Ce2YLuO6 (cerium yttrium lutetium oxide) (P3m1) | SevenNet-0 (machine-learned potential) | volume: 14.4 Å³ per atom
Ga4P2AsSb (P-42m) | AM05 | computed band gap: 0.29 eV
indium(II) sulfide, 2D sheet, strained +6% along both in-plane axes | PBE | energy relative to the unstrained cell: 47.56 meV/atom | mean in-plane stress, positive in tension: 3.471 N/m
SnSi2O6 (C2), under biaxial strain of -2.4% in the (001) plane | vdW-DF-cx | computed smallest direct gap: 3.247 eV
Pb2SbNbO6 (Amm2), under biaxial strain of +1.2% in the (001) plane | HSE06@PBE | computed band gap: 1.18 eV
intermetallic MoCo2 (Fd-3m) | EAM (force field) | bulk modulus: 176 GPa
rock-salt aluminum monophosphide | MACE-MPA-0 (machine-learned potential) | energy relative to the wurtzite structure: 289.3 meV/atom
ordered W0.25Mo0.75C (Pmm2), under biaxial strain of +0.8% in the (001) plane | r²SCAN | computed band gap: 0.00 eV